[DD-PBE0] substitutional chlorine impurity (Cl_O) in an amorphous oxide of Ga and Zn in the atomic ratio 5:1, on a threefold-coordinated O site with Ga (1.81, 1.92 Å) and Zn (2.02 Å) neighbors in the pristine host (remark: a learned potential made the glass; not checked against measurements; one site in one model; the ion has left its site, so it's more like an interstitial near a neutral vacancy; includes a lasting rearrangement of the glass): transition level (+/−) below Ec = 0.26 eV